[transition-state theory on optB88-vdW//r2SCAN+rVV10] native copper oxide modeled as Cu2O(100) with 5.6 bridging OH nm⁻², tetrakis(ethylmethylamido)hafnium adsorbed, supercell area 1.43 nm², p_gas = 10 Pa (remark: not checked against measurements): log10 θ_mol,eq (fractional, non-reactive) at 250 °C = -3.8
[r2SCAN ΔSCF] elemental silicon-I, complex formed by a substitutional C atom and an interstitial Cl atom, charge -1, atom: Si with 1 C at 1.89 Å and 3 Si at 2.30 to 2.44 Å, 1.9 Å from the defect (remark: such values missed their lab check; one k-point can split like atoms by about 0.3 eV; the frozen core may make Si's shifts 10 to 20% too large): ΔEB(Si 2p) relative to the perfect crystal = -0.11 eV, initial-state component of the silicon 2p XPS chemical shift, referenced to the defect-free host = -0.10 eV, ΔEB(Si 2p) due to final-state effects (vs. the pristine host) = -0.01 eV
[PBE0-D3(BJ)/SMD//B3LYP-D4 with no outer waters] the aqueous conversion of [Sn(HO2)(OH)4(H2O)]⁻ (octahedral, singlet, ligand bound by 1 O, protonated at O) to [Sn(H2O2)(OH)5]⁻ (octahedral, singlet, ligand bound by 1 OH, protonated at O and coordinated O), balanced by liquid water; ligand, in any protonation state: peroxide (remark: not checked against measurements): standard Gibbs energy change (ΔG°, 25 °C) = 6.7 kJ mol⁻¹
[DFT-PBEsol] molybdenum (Im-3m), kink in a ledge lying along [1-11] on the (110) surface plane, non-reconstructed (17 14 -5) vicinal slab, 11.7 Å kink separation, 9.1 Å terrace width, mean for 12-coordinate molybdenum atoms counting bonds up to 3.25 Å: outward displacement from the bulk position normal to the vicinal surface = 0.04 Å, mean signed deviation of bond lengths from their bulk values = -0.6 %, mean energy of the filled d states (EF set to zero) = -2.54 eV
[transition-state theory on HSE06//r2SCAN+rVV10 with r2SCAN+rVV10's prefactor] one adsorbed N atom on the bare (10-10) surface of GaN (remark: the same calculation in r2SCAN+rVV10 missed its lab check on barriers; the adatom is metastable, as it's lower once it enters or rearranges the surface): per-path rate constant for hopping in the lowest-barrier direction at 25 °C = 2.9e-14 s⁻¹, per-path rate constant for hopping in the lowest-barrier direction at 100 °C = 7.4e-09 s⁻¹, per-path rate constant for hopping in the lowest-barrier direction at 250 °C = 0.011 s⁻¹, per-path rate constant for hopping in the lowest-barrier direction at 400 °C = 31 s⁻¹
[HSE06 on r2SCAN geometries] amorphous ternary oxide containing indium and gallium in a mole ratio of 3 to 1, In atom (bonded to 6 O; 3.12 Å from the defect) at interstitial H (charge +1; as a hydroxyl; nearest metals In at 2.8 Å, Ga at 2.9 Å, In at 2.9 Å, In at 3.1 Å and In at 3.1 Å) (remark: such values missed their lab check, which had only other elements; a learned potential made the glass; includes a lasting rearrangement of the glass): indium-115 quadrupolar coupling C_Q = 265 MHz
[r2SCAN+rVV10] H-terminated Si(001)-(2×1), reaction AsH3(g) + H* → AsH2* + H2(g) (exchange with a surface group; the two bonds swap partners) at a surface Ge atom next to Ge, in-plane supercell area 2.36 nm²: R(As-Ge) in the transition-state geometry, new bond = 3.04 Å, TS distance between the two H atoms that become bonded = 0.89 Å, transition-state interatomic distance of the As–H bond broken in the reaction = 1.90 Å, transition-state interatomic distance of the Ge–H bond broken in the reaction = 1.94 Å, lower bound on the imaginary frequency of the transition state = 711 cm-1
[RPBE//r2SCAN+rVV10] clean W(110), reaction AlMe2(OiPr) → AlC4H10O* + CH3* (AlMe2(OiPr) = isopropoxodimethylaluminium), in-plane cell area 1.13 nm² (remark: r2SCAN+rVV10 missed its lab check on barriers; an unconfirmed saddle): ETS − EIS, with the adsorbed state as initial state (IS) = 0.05 eV, ETS relative to the separated reactants = -1.00 eV
[HSE06 on r2SCAN+rVV10 geometries] antipolar o-Hf0.5Zr0.5O2 (Pbca) with 18.8% Ga cation substitution compensated by 4.69% vacancies on the O sublattice, fully relaxed, single Hf13Zr13Ga6O61 SQS (remark: not checked against measurements): highest occupied state relative to that of the ferroelectric Pca2_1 phase (anion alignment) = 0.07 eV, CBM relative to the polar Pca21 phase's CBM, anion-aligned = -0.06 eV
[PW6B95-D3(BJ)//ωB97X-D3(BJ)] gas-phase reaction SiCl(CH3)3 + Si(CH3)(OSiH3)3 → Si(CH3)4 + SiCl(OSiH3)3, second reactant: a molecular model of a methyl; surface modeled: a low-k organosilicate (remark: not checked against measurements; another of the model's groups binds in the highest saddle, which may lie too low): H(TS) − ΣH(isolated starting reactants) at 298 K for step 2 of 2 on the singlet path = 217.3 kJ mol⁻¹
[r2SCAN on PBEsol geometries] cobalt monoaluminide (Pm-3m), randomly located cobalt vacancy defects (V_Co), 6% of Co sites, equivalent to 2.8 per 100 total lattice sites: N(EF) = 0.27 states/(eV atom)
[HSE06 on r2SCAN geometries] a-InGaZnO (In:Ga:Zn = 1:1:2), Zn atom (bonded to 4 O; 3.74 Å from the defect) at interstitial H (charge +1; as a hydroxyl; nearest metals In at 2.5 Å, In at 2.6 Å, Zn at 2.7 Å, In at 2.8 Å and Zn at 2.8 Å) (remark: such values missed their lab check; a learned potential made the glass; the sign means little, as η is near 1): ⁶⁷Zn C_Q = 19.0 MHz
[ωB97X-D3(BJ)] gas-phase oxidative addition Rh(Me-amd)(CO) + Si2H6 → Rh(Me-amd)(SiH3)2(CO), Me-amd: N,N'-dimethylacetamidinate (remark: the bond is only partly broken in the product): entropy of reaction at 298 K and 1 bar = -179.7 J/(mol K), zero-point energy difference (products minus reactants) = 8.7 kJ mol⁻¹
[ωB97M-V/C-PCM//B3LYP-D4] Si–Si bond rupture on H₂O attack in aqueous medium (silicon represented by the cluster Si(OH)F2–SiH3), neat H₂O, associative path, 3 added explicit H₂O (remark: this method missed its lab check): free energy of activation ΔG_act (25 °C, max. rise from reactants or any prior minimum) = 104.7 kJ mol⁻¹, log10 k (Eyring, per bond, k in s⁻¹, 25 °C, pure water) = -5.5
[r2SCAN ΔSCF on HSE06 geometries] amorphous HfO2 on amorphous InGa3Zn2O8, O atom (bonded to 1 Ga at 1.85 Å, 1 Zn at 2.04 Å and 1 In at 2.05 Å; 2.5 Å from the defect's centre; 2.7 Å into the amorphous InGa3Zn2O8 from the interface) at an O vacancy (charge +2; 4.1 Å into the amorphous InGa3Zn2O8 from the interface) in a stack (remark: atoms' shifts narrowly missed their lab check; one small model of the interface; includes a wider rearrangement of the stack; atoms move off their sites): O 1s core-level shift relative to the same atom in the defect-free structure = 1.02 eV
[LAK on r2SCAN geometries] a-InGaZnO (In:Ga:Zn = 1:3:2), O atom (neighbours Ga at 1.86 Å (which has 4 O), Zn at 1.89 Å (3 O), Ga at 1.99 Å (5 O); 2.43 Å from the defect) at interstitial H (charge 0; as H on metal; nearest metals Zn at 1.7 Å, Zn at 1.9 Å, Zn at 2.7 Å, In at 2.8 Å and Zn at 2.8 Å) (remark: a learned potential made the glass; this form is never the stable one in HSE06): atomic s spin population ρs in the PAW sphere = 0.003 electrons, p spin population ρp inside the atom's PAW sphere = 0.090 electrons